DFT results

With PBEsol, we obtain for a (001)-oriented slab of PtN<sub>2</sub> (approx. thickness 12 Å, P instead of the outermost N) a density of states within about 0.2 eV of the Fermi level of 0.349 states/eV per atom.
With PBEsol, we obtain for the Au<sub>3</sub>Ag<sub>7</sub> (001) surface (C2/m) (t<sub>film</sub> = 14.3 Å) (remark: doubtful) a density of states within about 0.2 eV of the Fermi level of 0.317 states/eV per atom.
Calculations on a (001)-oriented slab of LaRuSn (roughly 10 angstroms thick, using the ordered phase's crystallographic axes, outermost lanthanum atoms replaced by lutetium) with LDA yield a density of states within about 0.2 eV of the Fermi level of 0.691 states/eV per atom.
Calculations on a (110) film of SrCaAg2 (about 11 Å thick) with LDA yield a density of states within about 0.2 eV of the Fermi level of 0.668 states/eV per atom.
With r²SCAN, we obtain for a (001)-oriented slab of CoNi (~8 Å thick ({10-11} of the parent hexagonal lattice), outermost Co replaced by Fe) a density of states within about 0.2 eV of the Fermi level of 0.919 states/eV per atom, a spin polarisation near the Fermi level of -69.82 % and a largest spin moment on one atom of 3.019 μB.
Calculations on the Cu<sub>6</sub>Zn (10-11) surface (R-3) (t<sub>film</sub> = 8.5 Å) with r²SCAN yield a density of states within about 0.2 eV of the Fermi level of 0.330 states/eV per atom.
Calculations on the YSc<sub>2</sub>Pd<sub>4</sub>Zn (11-20) surface (R-3m) (t<sub>film</sub> = 6.8 Å) with r2SCAN+SOC yield a density of states within about 0.2 eV of the Fermi level of 0.602 states/eV per atom.
With PBEsol, we obtain for a (001)-oriented slab of Co<sub>2</sub>PtNi<sub>2</sub> (~8 Å thick ({110} of the parent tetragonal lattice), outermost Co replaced by Mn) a density of states within about 0.2 eV of the Fermi level of 1.082 states/eV per atom, a spin polarisation near the Fermi level of -40.69 % and a largest spin moment on one atom of 3.884 μB.
Calculations on a (100) film of ScPd7Ge2 (about 8 Å thick (on the ordered crystal's own axes)) with HSE12s yield a density of states within about 0.2 eV of the Fermi level of 0.302 states/eV per atom.
With PBEsol, we obtain for the FePd<sub>5</sub>Cu<sub>6</sub> (001) surface (Immm) (t<sub>film</sub> = 11.5 Å) a density of states within about 0.2 eV of the Fermi level of 0.651 states/eV per atom, a spin polarisation near the Fermi level of -41.84 % and a largest spin moment on one atom of 3.159 μB.
Calculations on the (010) surface of Ca2PtP (Amm2) (8.6 Å film) with r2SCAN+SOC yield a density of states within about 0.2 eV of the Fermi level of 0.461 states/eV per atom.
Calculations on the TaMo (100) surface (P4/nmm) (t<sub>film</sub> = 6.4 Å) with vdW-DF3-opt1 (remark: doubtful) yield a density of states within about 0.2 eV of the Fermi level of 1.131 states/eV per atom.
With optB88-vdW, we obtain for the Ca<sub>3</sub>Ir<sub>2</sub>Ge<sub>4</sub> (010) surface (C2/m) (t<sub>film</sub> = 6.4 Å) a density of states within about 0.2 eV of the Fermi level of 0.413 states/eV per atom.
Calculations on YPtPdIn (F-43m) with HSEsol yield a density of states within about 0.2 eV of the Fermi level of 0.399 states/eV per atom and a mean Fermi velocity of 8.492 10⁵ m/s.
With r²SCAN, we obtain for ScMnSi (P4/nmm) a density of states within about 0.2 eV of the Fermi level of 0.436 states/eV per atom, a spin polarisation near the Fermi level of 1.02 % and a largest spin moment on one atom of 2.407 μB.
Calculations on the Ti<sub>6</sub>CoCu<sub>5</sub> (001) surface (C2/m) (t<sub>film</sub> = 6.3 Å) with PBEsol yield a density of states within about 0.2 eV of the Fermi level of 1.317 states/eV per atom, a spin polarisation near the Fermi level of 11.67 % and a largest spin moment on one atom of 0.510 μB.
Calculations on NiZnAs (P4/nmm) with PBEsol yield a density of states within about 0.2 eV of the Fermi level of 0.444 states/eV per atom, a shear modulus (Hill average) of 47.54 GPa, a Young's modulus (Hill average) of 125.9 GPa, an elastic constant C11 of 181.3 GPa, an elastic constant C12 of 73.51 GPa and an elastic constant C13 of 84.51 GPa.
Calculations on the Ru<sub>4</sub>Ir<sub>4</sub>Ni (001) surface (I4/mmm) (t<sub>film</sub> = 7.5 Å) with optB88-vdW yield a density of states within about 0.2 eV of the Fermi level of 1.250 states/eV per atom.
With r²SCAN, we obtain for the Hf<sub>4</sub>RhPd (100) surface (Cmmm) (t<sub>film</sub> = 4.6 Å) a density of states within about 0.2 eV of the Fermi level of 0.947 states/eV per atom.
Calculations on the NbW<sub>4</sub>Mo (100) surface (Cmm2) (t<sub>film</sub> = 9.5 Å) with HISS yield a density of states within about 0.2 eV of the Fermi level of 0.514 states/eV per atom.
Calculations on the Fe<sub>4</sub>PdNi<sub>5</sub> (110) surface (Pmmm) (t<sub>film</sub> = 8.2 Å) with HSE03 yield a density of states within about 0.2 eV of the Fermi level of 0.356 states/eV per atom, a spin polarisation near the Fermi level of -34.38 % and a largest spin moment on one atom of 3.371 μB.
Calculations on Ni3In (Pm-3m) with LDA yield a density of states within about 0.2 eV of the Fermi level of 1.397 states/eV per atom, a mean Fermi velocity of 1.960 10⁵ m/s and a largest spin moment on one atom of 0.000 μB.
Calculations on a (100)-oriented slab of NbNi<sub>8</sub> (~11 Å slab cut parallel to {110} of the cubic parent structure, with Co occupying the outermost Ni sites) with HSEsol yield a density of states within about 0.2 eV of the Fermi level of 0.281 states/eV per atom, a spin polarisation near the Fermi level of 4.36 % and a largest spin moment on one atom of 2.253 μB.
Calculations on the (100) surface of Pt3Au2Cu4 (C2/m) (16.0 Å film) with PBEsol yield a density of states within about 0.2 eV of the Fermi level of 0.532 states/eV per atom.